Calculated properties

According to DFT-LDA, substitutional S on the O site (site 1 of 9) in breyite (calcium metasilicate) in P1̄, triclinic (site fraction 1/36) (remark: doubtful: it includes the strain energy of another functional's geometry) has a substitution energy of 4.3 eV.
At the HSE level, substitutional Sb on the As site (site 3 of 3) in Al7 As5 P2 in Imm2, orthorhombic (site fraction 1/10) shows a substitution energy of 1.0 eV.
At the r²SCAN+SOC level, substitutional Sb on the Zn site in Cd1 Se1 Te1 Zn1 in I2₁2₁2₁, orthorhombic (site fraction 1/8) (remark: doubtful: it includes the strain energy of another functional's geometry) shows a substitution energy of 3.0 eV.
At the GGA-PBEsol level, substitutional Ni on the Co site in Co1 Ti3 Zn2 in P4/mmm, tetragonal (site fraction 1/4) shows a substitution energy of 0.0 eV.
At the GGA-PBEsol level, Pd substituting for Cu (site 4 of 4) in Cu11Al in P-62m (1 in 33) shows a substitution energy of -0.3 eV.
According to MACE-MPA-0 (machine-learned potential), substitutional Tl on the Al site (site 2 of 2) in Al4 In1 La5 in P4/mmm, tetragonal (site fraction 1/16) has a substitution energy of -0.1 eV.
At the mBEEF level, substitutional As on the S site (site 2 of 2) in Ag2 B2 S3 Se1 in C2, monoclinic (site fraction 1/12) (remark: doubtful: it includes the strain energy of another functional's geometry) shows a substitution energy of 1.5 eV.
At the HSE level, substitutional Cd on the Nb site (5-fold site) in tetragonal Nb₄N₃ (site fraction 1/20) (remark: doubtful: it includes the strain energy of another functional's geometry) shows a substitution energy of 3.5 eV.
At the r²SCAN+rVV10 level, substitutional Mg on the Ti site in Cu1 Mo1 Ti2 in P4/mmm, tetragonal (site fraction 1/16) shows a substitution energy of 1.1 eV.
At the MACE-MPA-0 (machine-learned potential) level, Ni substituting for Ir in Hf2TaIr in P4/mmm (1 in 8) shows a substitution energy of 1.0 eV.
At the GGA-PBEsol level, Mg substituting for Sr in cubic perovskite SrFeO3 in Pm-3m (1 in 7) shows a substitution energy of 2.7 eV.
According to r²SCAN, Zr substituting for Lu in Lu4NiGa12 in Im-3m (1 in 8) (remark: doubtful) has a substitution energy of 0.4 eV.
At the GGA-PBEsol level, substitutional Si on the Ga site in As2 Ga1 In1 in R3̄m, rhombohedral (site fraction 1/7) shows a substitution energy of 0.1 eV.
According to GGA-PBEsol, substitutional Sc on the Hf site in Hf3 La2 O9 in I23, cubic (site fraction 1/6) has a substitution energy of 2.5 eV.
According to GGA-PBEsol, substitutional Sn on the Si site in Ni6 Sb1 Si1 in P4/mmm, tetragonal (site fraction 1/4) has a substitution energy of 1.3 eV.
At the GGA-PBEsol level, substitutional Sn on the In site in Ag4 Bi1 In1 in F4̄3m, cubic (site fraction 1/4) (remark: doubtful) shows a substitution energy of -0.2 eV.